Simulation summary

formula; space group; functional; incompressibility [GPa]
Cu4Zn2Sn2SeS7; Pm; DFT-PBEsol; 77
Al4NP3; P3m1; MACE-MPA-0 (machine-learned potential); 102
Sr4S3O; C2/m; DFT-PBEsol; 55
MgCd3STe3; Pm; PET-MAD-S 1.6+D3(BJ) (machine-learned potential); 43